Computed values

O⁺ fragment ion production via e⁻ + RuO3 → RuO2 + O⁺ + 2e⁻ in the gas phase; PBE0-D3(BJ)//ωB97X-D3(BJ) (remark: not checked against measurements); thermochemical threshold Eth(0 K) 17.99 eV
gas-phase DEA channel WCl(OH) + e⁻ → WCl⁻ + OH; ωB97M-V//ωB97X-D3(BJ) (remark: not checked against measurements; a ground state's spin is unsure); thermochemical threshold Eth(0 K) 3.60 eV
Cl⁺ fragment ion production via e⁻ + MgCl(NCO) → Mg(NCO) + Cl⁺ + 2e⁻ in the gas phase; r2SCAN-D4//ωB97X-D3(BJ) (remark: not checked against measurements); thermochemical threshold Eth(0 K) 17.72 eV
gas-phase dissociative attachment of an electron to [CuH]2 (ionic fragment: CuH⁻, neutral fragment: CuH); ωB97M-V//ωB97X-D3(BJ) (remark: not checked against measurements); thermochemical threshold Eth(0 K) 0.88 eV
the gas-phase ion-pair formation e⁻ + COS → CS⁺ + O⁻ + e⁻; ωB97M-V//ωB97X-D3(BJ) (remark: not checked against measurements); thermochemical threshold Eth(0 K) 16.97 eV
gas-phase dissociative ionization e⁻ + Ir(MeCp)2 → Ir(MeCp)⁺ + MeCp + 2 e⁻; PBE0-D3(BJ)//ωB97X-D3(BJ) (remark: not checked against measurements); thermochemical threshold Eth(0 K) 10.82 eV
gas-phase EI fragmentation CF3CF=CH2 + e⁻ → [H]⁺ + CF3CFCH + 2e⁻, parent molecule: 2,3,3,3-tetrafluoropropene; ωB97M-V//ωB97X-D3(BJ); thermochemical threshold Eth(0 K) 18.40 eV
gas-phase dissociative electron attachment e⁻ + Ir(C5Me5)(C2H4) → Ir(C2H4) + C5Me5⁻; PBE0-D3(BJ)//ωB97X-D3(BJ) (remark: not checked against measurements); thermochemical threshold Eth(0 K) 2.85 eV
gas-phase ion-pair formation e⁻ + MoCl5(SMe) → MoCl4(SMe)⁺ (rearranged) + Cl⁻ + e⁻; PBE0-D3(BJ)//ωB97X-D3(BJ) (remark: not checked against measurements); thermochemical threshold Eth(0 K) 6.22 eV
gas-phase DI channel e⁻ + GaF2Cl → 2e⁻ + GaFCl⁺ + F; B2GP-PLYP-D3(BJ)//ωB97X-D3(BJ) (remark: not checked against measurements); thermochemical threshold Eth(0 K) 13.77 eV
electron-impact production of Cl⁺ from gaseous MnCl with neutral Mn and 2 free electrons in the final state; B2GP-PLYP-D3(BJ)//ωB97X-D3(BJ) (remark: not checked against measurements); thermochemical threshold Eth(0 K) 16.29 eV
gas-phase dissociative ionization e⁻ + RhCp(CO)2 → Rh(CO)2 + Cp⁺ + 2 e⁻; r2SCAN-D4//ωB97X-D3(BJ) (remark: not checked against measurements); thermochemical threshold Eth(0 K) 11.92 eV